1. bare RuAl(110), ordered monolayer of the phosphonic acid C4H11O3P (R-PO(OH)2 → RPO3H* + ½ H2, R = butyl), 3.99 molecules per nm², 1 per cell: rev-vdW-DF2 (remark: r2SCAN+rVV10's magnetism here may be an artefact) number of gauche bonds in the tails 0 per cell, mean number of bonds to the surface 2 per molecule, bond length from the molecule's O to the surface's Al 1.89 Å, bond length from the molecule's O to the surface's Ru 2.22 Å
2. amorphous In-Zn mixed oxide with a molar In-to-Zn ratio of 2:1, O atom (of those within 4 Å) whose 1s level changes most at an O vacancy (charge 0): r2SCAN with half a core hole (remark: such values missed their lab check; a learned potential made the glass; some sites may ionize in a larger cell; some sites aren't minima in HSE06; some sites include a lasting rearrangement of the glass) centroid of the O K-edge absorption (over 528 to 548 eV, with 1 eV broadening, calibrated to ZnO's measured peak, mean over the 6 sites where it's bonded to 3 In and 1 Zn) 538.23 eV, centroid of the O K-edge absorption (over 528 to 548 eV, with 1 eV broadening, calibrated to ZnO's measured peak, mean over the 5 sites where it's bonded to 4 In) 537.98 eV, shift of the onset of the O K-edge absorption (relative to the same atom without the defect, mean over 23 sites) -0.39 eV, shift of the onset of the O K-edge absorption (relative to the same atom without the defect, lowest of 23 sites) -1.37 eV, shift of the onset of the O K-edge absorption (relative to the same atom without the defect, highest of 23 sites) 0.54 eV, scatter (1σ) of the shift of the onset of the O K-edge absorption (over 23 sites) 0.45 eV
3. the reaction SiH4* → SiH3* + H* on Mo(321) precovered with 7.2 Cl per nm², 1.11 nm² cell: harmonic transition-state theory on RPBE//rev-vdW-DF2 (remark: an adsorbed state may be short-lived; it may split as it lands; the reactant is unbound in this method, so this means little) log10 of the forward rate constant in s⁻¹ (200 °C) 13.0, log10 of the forward rate constant in s⁻¹ (300 °C) 13.1, log10 of the forward rate constant in s⁻¹ (400 °C) 13.1
4. c-boron nitride, C_{N}, N↑ − N↓ equivalent to 0 μB at q = +1 and 1 μB at q = 0: DD-r2SCAN (remark: such barriers missed their lab check, and real ones can be far lower) classical capture barrier from the configuration-coordinate curves (hole capture at charge 0) 0.00 eV, Marcus capture barrier (hole capture at charge 0) 0.02 eV
5. near-interface V_O, monoclinic ZrO₂(001) on amorphous SiO₂, 2-coordinated site (all Si) in amorphous SiO₂, 3.5 Å away from interface 2: TASK (remark: one site in one model; a metastable level in HSE06; the same calculation in HSE06 missed its lab check) transition level above valence band of monoclinic ZrO2 (+1/0) 0.72 eV
6. Co substituting for Al at the Σ7 (321)[-111] symmetric tilt grain boundary in CsCl-type NiAl, A = 0.92 nm² per solute: DFT (r2SCAN) (remark: not checked against measurements) segregation energy from a substitutional site in bulk NiAl (negative if bound) (most stable site) -0.29 eV
7. amorphous Ga-Zn mixed oxide with a molar Ga-to-Zn ratio of 5:1, Ga atom (bonded to 4 O; 3.81 Å from the defect) at an O vacancy (charge 0; the missing O was bonded to 2 Ga and 1 Zn; nearest metals Ga at 1.6 Å, Ga at 1.6 Å, Zn at 2.3 Å, Ga at 2.9 Å and Ga at 3.2 Å): HSE06 on r2SCAN geometries (remark: such values missed their lab check; a learned potential made the glass) quadrupole coupling C_Q of ⁷¹Ga 25.7 MHz
8. bare cubic TaN(100), distorted, surface Ta atom (bonded to 5 N, and to C of the adsorbate; 0.6 Å below the adsorbate-free surface's top heavy atom; one of 3 alike) beside intact adsorbed hexafluorobutadiene, coverage 0.65 per nm²: r2SCAN on r2SCAN+rVV10 geometries (remark: the thin slab distorts; the surface is metastable, as it has a lower form; at best metastable, as a reacted form is lower) Bader charge of Ta (ground state) 1.91 e, Bader charge of Ta (with the core hole, counting its charge) 1.40 e, range of the initial-state Ta 4f7/2 shifts over the like atoms (highest less lowest) 0.21 eV
9. α-quartz SiO₂(10-10) surface with 7.6 vicinal silanols/nm², band of the Si-O stretch of OH bonded to Si (the higher in wavenumber of 2 such; 3 modes per cell) at the reacting site before the step O-H* + HfCl4 → O-HfCl3* + HCl, 1.3 nm² supercell: DFT (PBEsol) mean length of the stretching bonds 1.626 Å
10. gaseous AlMe2(PH3), name: dimethyl(phosphine)aluminium: G0W0@ωB97X-D3(BJ)//ωB97X-D3(BJ) (remark: not checked against measurements) binding energy of occupied level 7 (counted from the highest, with levels of like energy grouped) 13.2 eV, binding energy of occupied level 8 (counted from the highest, with levels of like energy grouped) 13.5 eV, binding energy of occupied level 9 (counted from the highest, with levels of like energy grouped) 13.5 eV, binding energy of occupied level 10 (counted from the highest, with levels of like energy grouped) 13.7 eV, binding energy of occupied level 11 (counted from the highest, with levels of like energy grouped) 14.6 eV, binding energy of occupied level 12 (counted from the highest, with levels of like energy grouped) 14.7 eV
11. adsorbed HCOOH → adsorbed COOH + adsorbed H on Ru(0001) bearing 3.1 Me-amd ligands per nm², 1.59 nm² cell, Me-amd: N,N'-dimethylacetamidinate: harmonic transition-state theory on RPBE//rev-vdW-DF2 (remark: any barrier to entering the layer is left out) log10 of the reaction probability per collision from the gas (300 °C, if the layer doesn't block it) -16.1
12. the reaction N2* → 2 N* on Al/Cu-terminated θ-CuAl2(101): optB88-vdW//rev-vdW-DF2 (remark: not checked against measurements; the surface itself rearranges) reaction energy (each species adsorbed separately) -2.72 eV
13. zinc-blende InP (space group F-43m), P on In's site next to P on In's site, charge -2, atom: P with 3 P at 2.16 to 2.23 Å, part of the defect: HSE06 ΔSCF on r2SCAN geometries (remark: such values missed their lab check, which had only other elements; one k-point can split like atoms by about 0.3 eV) core-level P 2p binding-energy shift (relative to the perfect crystal) 0.89 eV
14. α-Al2O3 (space group R-3c), Re on Al's site, net spin 0 μB at charge +4 and 1 μB at charge +3: DFT (r2SCAN) (remark: an unsure charge correction; such barriers missed their lab check, and real ones can be far lower) classical capture barrier from the configuration-coordinate curves (hole capture at charge +3) 0.23 eV, Marcus capture barrier (hole capture at charge +3) 0.23 eV
15. InGaZnO₄ (amorphous, quench rate = 3 K/ps), O vacancy with one H 2.5 Å away (charge 0; as H on metal; the missing O was bonded to 3 In; the metals nearest to the vacant site are In at 2.1 Å, In at 2.1 Å, In at 2.2 Å, Zn at 2.9 Å and Ga at 3.5 Å): LAK on r2SCAN geometries (remark: not checked against measurements; a learned potential made the glass; it may ionize in a larger cell; this form is never the stable one in HSE06) standard deviation of the whole ESR pattern from In, Ga and H hyperfine splittings 145.4 mT, standard deviation of the whole ESR pattern from In, Ga and H hyperfine splittings (without the nucleus that adds most) 96.4 mT, participation ratio of the spin (as a share of a cell of about 170 atoms) 0.092
16. wurtzite AlN (space group P63mc), Ag on Al's site, charge -1, spin 1/2, about C3v symmetry, nucleus: N with 4 Al at 1.91 Å, 5.19 Å from the atom with the most spin: DD-PBE0 on HSE06 geometries isotropic ¹⁴N hyperfine coupling a 6.29 MHz, axial ¹⁴N hyperfine coupling b (A∥ = a + 2b) 1.39 MHz, quadrupole coupling eQVzz/h of ¹⁴N 0.19 MHz, net spin on the atom (in its Voronoi cell) 0.027 electrons
17. Al(N(CH₃)₂)2I(a) → Al(N(CH₃)₂)2(a) + I(a) on Al/Cu-terminated η2-CuAl(001) in the b < c < a setting: r2SCAN+rVV10//rev-vdW-DF2 (remark: the same calculation in rev-vdW-DF2 missed its lab check) activation barrier from the adsorbed reactant 0.65 eV, energy of the transition state relative to the gas-phase reactant -2.76 eV
18. bare (-111) surface of the monoclinic polymorph of ZrO₂, ordered monolayer of the sulfonic acid C6H6O3S (R-SO3H → RSO3* + H*, R = phenyl, H* on a surface anion): BEEF-vdW on rev-vdW-DF2 geometries (remark: not checked against measurements; a small difference, which magnifies errors) reaction energy per added molecule (on going from 2.25 to 4.51 per nm², negative if favourable) -1.0 eV
19. slab model of the antipolar orthorhombic Pbca Hf₀.₅Zr₀.₅O₂ (211) surface (free-standing, 5 cation layers), (hkl) in the 10.0 × 5.2 × 5.1 Å cell setting, Hf/Zr ordered in alternate planes, in-plane ε_xx = ε_yy = -3%, no adsorbates: r2SCAN+rVV10 (remark: not checked against measurements) surface energy (mean of both faces, relative to the equally strained crystal) 1.39 J/m², energy relative to the bulk monoclinic (P21/c) phase without strain 477.0 meV per cation, energy of the equally strained crystal that it was cut from relative to the bulk monoclinic (P21/c) phase without strain 108.2 meV per cation, magnitude of the difference between its faces' vacuum levels 0.67 eV
20. α-In₂Se₃-type monolayer of Ga₂S₂Se (S-Ga-Se-Ga-S from the bottom), relaxed from a polar starting structure with the fourfold-coordinated metal at the bottom and the sixfold-coordinated one on top: r2SCAN+rVV10 (remark: not checked against measurements) Ga-Se distance (Ga with 4 neighbors) 2.32 Å, Ga-S distance (Ga with 4 neighbors) 2.34 Å, Ga-S distance (Ga with 6 neighbors) 2.38 Å, Ga-Se distance (Ga with 6 neighbors) 2.67 Å
21. OsSi (space group Pm-3m), free-standing 1.25 nm thick (110) film, 6 atomic layers, 300 K, current along [1-10]: PBEsol on rescaled r2SCAN geometries (remark: not checked against measurements) ballistic conductance per width (Fermi level shifted by -0.2 eV) 9.51 G₀/nm, ballistic conductance per width (Fermi level shifted by -0.1 eV) 8.39 G₀/nm, ballistic conductance per width (Fermi level shifted by +0.1 eV) 6.28 G₀/nm, ballistic conductance per width (Fermi level shifted by +0.2 eV) 5.22 G₀/nm
22. ordered Mg₀.₂₅Zn₀.₇₅Se (space group P-43m, cubic), Ir_{Zn}, ordered phase of the alloy: DD-RSH-CAM (remark: spin-orbit coupling matters here, and is left out; less sure for a partly filled d or f shell) transition level above valence band (+2/+1) 0.43 eV, transition level below conduction band (+2/+1) 2.95 eV, transition level above valence band (+1/0) 0.95 eV, transition level below conduction band (+1/0) 2.42 eV, transition level above valence band (0/-1) 2.80 eV, transition level below conduction band (0/-1) 0.58 eV
23. bare GaN(10-10) with an in-plane strain of +1.5%, reaction Ga(CH3)3(g) → Ga(CH3)2* + CH3* (dissociative adsorption; Ga(CH3)2 goes to the N atom and CH3 to the Ga atom) at two bonded surface atoms (bare Ga and bare N), surface cell area 1.35 nm²: ωB97M-V//r2SCAN+rVV10 (remark: not checked against measurements) adsorption energy before reaction (negative if bound) -1.69 eV, reaction energy (from the separated reactants to the product) -2.59 eV
24. oxidation by H₂O₂(aq) combined with F⁻ of the germanium-silicon bond in the Ge(SiH₃)₃-SiH₃ cluster used to model SiGe, nonconcerted oxidation, 3 additional explicit H₂O, 1 M preformed etchant complex: PBE0-D3(BJ)/SMD//B3LYP-D4 (remark: this method missed its lab check; the change with temperature is unreliable; ωB97M-V's barriers for Ge and SiGe are far above those from measured etch rates) log10 of the Eyring rate per bond in s⁻¹ (80 °C, 1 mol/L of preassociated etchant) -0.8
25. interstitial O in amorphous In-Ga-Zn-O with an In:Ga:Zn atomic ratio of 2:1:1, where, in charge state 0, a peroxide bond joins an O lying 2.01 Å from Ga and 2.18 Å from In to an O lying 2.20, 2.21 and 2.60 Å from three In atoms: HSE06 (relaxed in HSE06) (remark: a learned potential made the glass; not checked against measurements, and a related check on crystals missed; one site in one model; includes a lasting rearrangement of the glass) effective correlation energy U -0.89 eV
26. MgO (magnesia), Nb_{Mg}, N↑ − N↓ equivalent to 2 μB at q = +1 and 3 μB at q = 0: DFT (r2SCAN) (remark: this method missed its lab check) transition level above valence band (+1/0) 3.87 eV, transition level below conduction band (+1/0) 1.83 eV
27. Na monomer on Ir(100): transition-state theory on r2SCAN+rVV10 (remark: this method missed its lab check on barriers) rate per path of hopping in the easiest direction (25 °C) 1.1e+10 s⁻¹, rate per path of hopping in the easiest direction (100 °C) 3.2e+10 s⁻¹, rate per path of hopping in the easiest direction (250 °C) 1.1e+11 s⁻¹
28. Cl on O's site in amorphous In-Ga oxide (In:Ga = 1:1): HSE06 (relaxed in HSE06) (remark: a learned potential made the glass; not checked against measurements) standard deviation over sites of the reaction energy of filling the O vacancy (from ½Cl2, charge +2 when empty and +1 when filled, Fermi level at the conduction band minimum) 0.63 eV
29. the reaction BH2OC(CF3)(CHC(CF3)(O))* → hfac* + BH2* on Rh(100), hfac: hexafluoroacetylacetonate: r2SCAN+rVV10//rev-vdW-DF2 (remark: not checked against measurements; a lower, chelated state may have been missed) reaction energy (each species adsorbed separately) -0.77 eV
30. beta-gallia, N_{O}-V_{O} complex, 4-fold Ga-coordinated O site (mean distance 2.01 Å) and 3-fold Ga-coordinated O site (mean distance 1.87 Å), total magnetic moment 1 μB for q = +2 and 0 μB for q = +1, metastable configuration for q = +1: DD-r2SCAN (remark: the host also self-traps holes; such barriers missed their lab check, and real ones can be far lower) classical capture barrier from the configuration-coordinate curves (hole capture at charge +1) 0.92 eV, Marcus capture barrier (hole capture at charge +1) 0.81 eV
31. ZnTe (zinc telluride), Crᵢ: r2SCAN+rVV10 (remark: a lower state may be missing; the guest may have taken a host atom's site) unpaired electrons (charge -1) 5, local moment on the Cr atom (charge -1, in its PAW sphere) 3.60 μB
32. amorphous SnO2, reaction Sn-O + NH3 → Sn-NH2 + H-O of one molecule with one Sn-O bond, at one 2.07 Å bond picked as typical, with the attacked Sn bonded to 5 O, and the leaving O to 3 Sn at angles of 113° and 128° to the bond: PBE0-D3(BJ) on r2SCAN+rVV10 geometries (remark: a learned potential made the glass) theoretical gap of the cell at Γ (before the molecule comes) 2.87 eV, theoretical gap of the cell at Γ (with the molecule beside it, before it reacts) 2.98 eV